Simulation summary

hydrogen interstitial defect in a-In-Sn-O, In/Sn = 9/1 (S2 (153-atom structural model)) was studied in DFT (r2SCAN) (remark: a learned potential made the glass; the activation energy is too high, to judge by measurements on In-Ga-Zn oxides), where its long-range diffusion barrier relative to the most stable site, q = +1 equals 1.08 eV.
H_i defect in amorphous In-Ga-Sn oxide, cation ratio In:Ga:Sn = 4:1:1 (S2 (155-atom structural model)) was studied in hybrid DFT (HSE06) (remark: a learned potential made the glass; the activation energy is too high, to judge by measurements on In-Ga-Zn oxides), where its long-range diffusion barrier relative to the most stable site, q = +1 equals 1.26 eV.
O-site vacancy in amorphous quaternary In–Ga–Zn–O, In:Ga:Zn = 3:1:1 (S7 (168-atom structural model)) was studied in hybrid DFT (HSE06) (remark: a learned potential made the glass; not checked against measurements; the highest saddle's energy is only estimated; corrected for the glass's own relaxation), where its long-range diffusion barrier relative to the most stable site, q = +2 equals 1.14 eV.
Within hybrid DFT (HSE06), interstitial H in amorphous In-Ga-Mg oxide (In:Ga:Mg = 1:1:1) (154-atom sample no. 6) (remark: a learned potential made the glass; the activation energy is too high, to judge by measurements on In-Ga-Zn oxides) is found to have a long-range diffusion barrier relative to the most stable site, q = +1 of 1.32 eV.
Within HISS, interstitial H in amorphous In-Sn-Zn oxide (In:Sn:Zn = 1:1:1) (150-atom sample no. 1) (remark: a learned potential made the glass; the activation energy is too high, to judge by measurements on In-Ga-Zn oxides) is found to have a long-range diffusion barrier relative to the most stable site, q = +1 of 1.85 eV.
Within DFT (r2SCAN), hydrogen interstitial defect in a-In-Mg-O, In/Mg = 5/1 (S3 (145-atom structural model)) (remark: a learned potential made the glass; the activation energy is too high, to judge by measurements on In-Ga-Zn oxides) is found to have a long-range diffusion barrier relative to the most stable site, q = +1 of 1.27 eV.
Within HISS, H_i defect in amorphous In-Ga-Zn oxide, cation ratio In:Ga:Zn = 2:2:1 (S4 (168-atom structural model)) (remark: a learned potential made the glass; the activation energy is too high, to judge by measurements) is found to have a long-range diffusion barrier relative to the most stable site, q = +1 of 1.30 eV.